EAM (force field) gives Pt3Cu3Al2 (No. 166) a single-crystal elastic constant C11 of 193.4 GPa, a single-crystal elastic constant C12 of 122.3 GPa, a single-crystal elastic constant C13 of 105.1 GPa, a single-crystal elastic constant C33 of 270.9 GPa and a single-crystal elastic constant C44 of 7.99 GPa. MACE-MPA-0 (machine-learned potential) gives PbZn5SeTe5 (No. 156) a single-crystal elastic constant C11 of 63.50 GPa, a single-crystal elastic constant C12 of 30.62 GPa, a single-crystal elastic constant C13 of 23.37 GPa, a single-crystal elastic constant C33 of 69.41 GPa and a single-crystal elastic constant C44 of -1.57 GPa. PET-MAD-S 1.6 (machine-learned potential) predicts that TlAl7 (R-3m) has a single-crystal elastic constant C11 of 107.6 GPa, a single-crystal elastic constant C12 of 59.17 GPa, a single-crystal elastic constant C13 of 44.93 GPa, a single-crystal elastic constant C33 of 107.3 GPa and a single-crystal elastic constant C44 of -17.09 GPa. SevenNet-l3i5 (machine-learned potential) gives Sc2InGaSe6 (No. 164) a single-crystal elastic constant C11 of 60.42 GPa, a single-crystal elastic constant C12 of 61.46 GPa, a single-crystal elastic constant C13 of 28.38 GPa, a single-crystal elastic constant C33 of 97.82 GPa and a single-crystal elastic constant C44 of 17.87 GPa. PET-OMat-S (machine-learned potential) predicts that Li2SnWS6 (R3) has a single-crystal elastic constant C11 of -294.4 GPa, a single-crystal elastic constant C12 of 381.4 GPa, a single-crystal elastic constant C13 of 5.70 GPa, a single-crystal elastic constant C33 of 23.79 GPa and a single-crystal elastic constant C44 of -6.08 GPa. SevenNet-l3i5 (machine-learned potential) predicts that Sr3Ga (Fm-3m) has a single-crystal elastic constant C11 of 15.58 GPa, a single-crystal elastic constant C12 of 16.32 GPa and a single-crystal elastic constant C44 of 2.41 GPa. DFT (r2SCAN) predicts that Zr2SnTiO8 (No. 121) (remark: doubtful: the cell is unstable against strain in DFT) has a single-crystal elastic constant C11 of 413.5 GPa, a single-crystal elastic constant C12 of 148.3 GPa, a single-crystal elastic constant C13 of 108.0 GPa, a single-crystal elastic constant C33 of 270.5 GPa and a single-crystal elastic constant C44 of 20.83 GPa. SevenNet-l3i5 (machine-learned potential) predicts that Pd2RuIrGe2 (No. 187) has a single-crystal elastic constant C11 of 245.2 GPa, a single-crystal elastic constant C12 of 247.5 GPa, a single-crystal elastic constant C13 of 173.2 GPa, a single-crystal elastic constant C33 of 316.0 GPa and a single-crystal elastic constant C44 of 4.50 GPa. MACE-MPA-0 (machine-learned potential) predicts that InGa (Pm-3m) has a single-crystal elastic constant C11 of 33.50 GPa, a single-crystal elastic constant C12 of 37.49 GPa and a single-crystal elastic constant C44 of 5.63 GPa. MACE-MPA-0 (machine-learned potential) gives GdScO3 (gadolinium scandate) (No. 156) a single-crystal elastic constant C11 of 222.0 GPa, a single-crystal elastic constant C12 of 142.8 GPa, a single-crystal elastic constant C13 of 92.65 GPa, a single-crystal elastic constant C33 of 162.0 GPa and a single-crystal elastic constant C44 of 70.05 GPa. DFT-PBE gives PbHgS2 (No. 166) a single-crystal elastic constant C11 of 76.49 GPa, a single-crystal elastic constant C12 of 60.57 GPa, a single-crystal elastic constant C13 of 45.59 GPa, a single-crystal elastic constant C33 of 82.39 GPa and a single-crystal elastic constant C44 of 1.88 GPa. SevenNet-0 (machine-learned potential) gives LiIrGa2 (No. 225) a single-crystal elastic constant C11 of 121.5 GPa, a single-crystal elastic constant C12 of 127.5 GPa and a single-crystal elastic constant C44 of 49.81 GPa. MACE-MPA-0 (machine-learned potential) predicts that SrCaZr2O6 (No. 123) has a single-crystal elastic constant C11 of 319.0 GPa, a single-crystal elastic constant C12 of 80.90 GPa, a single-crystal elastic constant C13 of 77.76 GPa, a single-crystal elastic constant C33 of 322.0 GPa and a single-crystal elastic constant C44 of -5.80 GPa. PET-OMat-S (machine-learned potential) predicts that Pd2Co7Sn3 (No. 156) has a single-crystal elastic constant C11 of 217.6 GPa, a single-crystal elastic constant C12 of 135.9 GPa, a single-crystal elastic constant C13 of 103.6 GPa, a single-crystal elastic constant C33 of 227.0 GPa and a single-crystal elastic constant C44 of 18.12 GPa. PET-MAD-S 1.6 (machine-learned potential) predicts that beta-zirconium (No. 229) has a single-crystal elastic constant C11 of 55.32 GPa, a single-crystal elastic constant C12 of 81.16 GPa and a single-crystal elastic constant C44 of 32.16 GPa. SevenNet-0 (machine-learned potential) predicts that CaTi2Sn2 (No. 129) has a single-crystal elastic constant C11 of 38.37 GPa, a single-crystal elastic constant C12 of 65.06 GPa, a single-crystal elastic constant C13 of 56.46 GPa, a single-crystal elastic constant C33 of 96.76 GPa and a single-crystal elastic constant C44 of 14.50 GPa. DFT-PBE gives Ti (titanium) (No. 229) (remark: doubtful: the cell is unstable against strain in DFT) a single-crystal elastic constant C11 of 91.37 GPa, a single-crystal elastic constant C12 of 113.5 GPa and a single-crystal elastic constant C44 of 39.25 GPa. DFT-PBEsol gives B2 RuTa (Pm-3m) (remark: doubtful: the cell is unstable against strain in DFT) a single-crystal elastic constant C11 of 142.3 GPa, a single-crystal elastic constant C12 of 340.8 GPa and a single-crystal elastic constant C44 of 91.72 GPa. MACE-MPA-0 (machine-learned potential) predicts that CuAuO2 (No. 164) has a single-crystal elastic constant C11 of 185.7 GPa, a single-crystal elastic constant C12 of 118.6 GPa, a single-crystal elastic constant C13 of 46.31 GPa, a single-crystal elastic constant C33 of 69.23 GPa and a single-crystal elastic constant C44 of -37.02 GPa. SevenNet-l3i5 (machine-learned potential) gives Heusler MoCo2Si (Fm-3m) a single-crystal elastic constant C11 of 222.9 GPa, a single-crystal elastic constant C12 of 287.2 GPa and a single-crystal elastic constant C44 of -112.3 GPa. SevenNet-0 (machine-learned potential) gives IrNiCu4Ga4 (No. 99) (remark: doubtful: it relaxed to a cell whose proportions differ from the given one's by over 8%) a single-crystal elastic constant C11 of 137.1 GPa, a single-crystal elastic constant C12 of 142.1 GPa, a single-crystal elastic constant C13 of 129.8 GPa, a single-crystal elastic constant C33 of 215.4 GPa and a single-crystal elastic constant C44 of 23.83 GPa. CHGNet 0.3.0 (machine-learned potential) gives AgCrS2 (silver chromium disulfide) (No. 164) a single-crystal elastic constant C11 of 105.4 GPa, a single-crystal elastic constant C12 of 67.11 GPa, a single-crystal elastic constant C13 of 62.07 GPa, a single-crystal elastic constant C33 of 81.54 GPa and a single-crystal elastic constant C44 of -15.92 GPa. DFT-PBE gives Zr2HfS6 (P-3m1) (remark: doubtful: the cell is unstable against strain in DFT) a single-crystal elastic constant C11 of 129.6 GPa, a single-crystal elastic constant C12 of 78.90 GPa, a single-crystal elastic constant C13 of 107.1 GPa, a single-crystal elastic constant C33 of 100.5 GPa and a single-crystal elastic constant C44 of 52.97 GPa. SevenNet-l3i5 (machine-learned potential) predicts that Li2AgHF2 (No. 164) has a single-crystal elastic constant C11 of 69.73 GPa, a single-crystal elastic constant C12 of 63.83 GPa, a single-crystal elastic constant C13 of 38.60 GPa, a single-crystal elastic constant C33 of 147.7 GPa and a single-crystal elastic constant C44 of 2.53 GPa.